- monoclinic ZnHfS2O (Cc): r2SCAN (remark: doubtful: the cell and its end members may not have kept one structure) energy of mixing ΔE_mix (reference states: ZnHfO3 and ZnHfS3, both in space group R3c) 6.851 meV per atom